Simulation summary

AlCuFeTi in F-43m
functional: PET-OMat-S (machine-learned potential)
lowest zone-centre optic mode frequency (negative when imaginary): 165.7 cm⁻¹

HfPt4S4Se6 in C2/m
functional: r2SCAN+D3(BJ)
average volume per atom: 21 Å³/atom

Al2B4N5As in R3, Zn substituting for Al (site 2 of 2), 1 in 8
functional: DFT-HSE06
remark: doubtful: it includes the strain energy of another functional's geometry
energy of substitution: 3.8 eV

Co2SnZr2(101) surface in P4/mbm, 11.9-Å-thick slab
functional: SOGGA
remark: doubtful: it includes the strain energy of another functional's geometry
γ_surf: 2.1 J/m²

CdH3I3S in P1
functional: GAM
direction-averaged optical dielectric constant: 3.784
long-wavelength index of refraction (isotropic average): 1.945

CrCuGeS4 in C2/m, Ge_S^{0} center (next to 1 Cr, 1 Cu and 2 Ge), supercell size: 28 atoms, reference: pure elements
functional: DFT-PBEsol
remark: doubtful: it relaxed to a cell whose proportions differ from the given one's by over 8%
E_form: 2.3 eV

ScTi3(001) surface in Cmcm, 4.7-Å-thick slab
functional: DFT-r2SCAN
D(E) averaged from about 0.2 eV below to about 0.2 eV above EF: 1.469 states/eV per atom

Pb8S2TeSe5 in I4/mmm
functional: r2SCANh
remark: doubtful: it includes the strain energy of another functional's geometry
enthalpy of mixing ΔH_mix from the P4/mmm end members Pb4STe3 and Pb4SSe3: 5.885 meV per atom

Ca2SnTe3(10-10) surface in P-3m1, 11.6-Å-thick slab
functional: DFT-HSE06
calculated minimum vertical band gap: 1.296 eV

CoIr2Pt(110) surface in P4mm, 5.7-Å-thick slab
functional: PBEsol+DMFT
largest long-lived d-shell local moment in the paramagnetic state: 0.974 μ_B
largest instantaneous d-shell magnetic moment: 1.711 μ_B
quasiparticle mass enhancement 1/Z: 1.679

Pb2S2SeSn(10-10) surface in P-3m1, 10.9-Å-thick slab
functional: HISS
EA: 3.9 eV

BaCaNi2Si2 in P4mm
functional: DFT-HSE06
D(E) averaged from about 0.4 eV below to about 0.4 eV above EF: 0.542 states/eV per atom

Co3FeSc2 in R-3m, Hf_Sc center, 1 in every 8 substituted
functional: WC
D(E) averaged from about 0.4 eV below to about 0.4 eV above EF: 1.038 states/eV per atom
spin polarisation near the Fermi level: -35.04 %
net spin magnetic moment per cell: 17.59 μ_B
largest local spin magnetic moment μ_spin: 2.229 μ_B

Ca2O4Sn in Pbam, Pt_Sn center, 1 in every 4 substituted
functional: vdW-DF3-opt2
remark: doubtful: it includes the strain energy of another functional's geometry
energy of substitution: 3.5 eV

rutile-type CaCl2(101) surface, 6.9-Å-thick slab
functional: DFT-HSE06
calculated energy band gap: 6.3 eV
experiment: bulk CaCl2 (Pnnm): band gap = 10.5 eV (single crystal, XPS and quantum yield)

OsRuZr8 in P-1
functional: PET-OMAD-S (machine-learned potential)
average volume per atom: 20 Å³/atom

Hf2Nb2CN3 in P2/m
functional: TM
D(E) averaged from about 0.4 eV below to about 0.4 eV above EF: 0.371 states/eV per atom

Zr2C in P-3m1, neutral Zr vacancy, 27-atom cell, C-rich
functional: r2SCAN+SOC
E_form: 3.6 eV

Ga7P3Sb4 in Cm
functional: DFT-r2SCAN
a-axis length: 7.164 Å
lattice parameter b: 4.136 Å
unit cell dimension c: 23.80 Å

Cs2F6FeRb in Fm-3m
functional: DFT (LDA)
magnetic moment per atom: 0.5 μB per atom

ordered In0.8Al0.2As0.6Sb0.4 in Cm
functional: DFT-PBEsol
bulk modulus: 52 GPa

CrRh5 in P-62m, (10-10) surface, 8.0 Å film
functional: MACE-MPA-0 (machine-learned potential)
γ_surf: 2.6 J/m²

Al6AsN4P in Cm
functional: DFT-r2SCAN
average volume per atom: 13 Å³/atom

NbIr in P4/mmm, (101) surface, 4.6 Å film
functional: SevenNet-l3i5 (machine-learned potential)
remark: doubtful: the cells may differ in a second way, such as a distortion that only some of them made, so their differences needn't come from the stated change
γ_surf: 1.7 J/m²